Computed values

## Nb₂Rh₅Si (Pbam)
r2SCAN results
resistivity times mean free path along worst axis: 19.7 ×10⁻¹⁶ Ω m²